Calculated properties

Calculations on 2H-WSe2 [P63/mmc] with DFT-HSE06 yield a calculated least direct gap of 1.94 eV. As measured, it has a smallest direct gap of 1.71 eV (2H, 77 K, A exciton transition energy, exciton binding not added).

Calculations on a chalcopyrite AgAlTe2(101)/wurtz-stannite AgCd2GaS4(100) stack with r2SCAN+rVV10 yield a work of separation of 0.582 J/m², a shortest distance across of 2.23 Å and an interface dipole of -0.352 eV.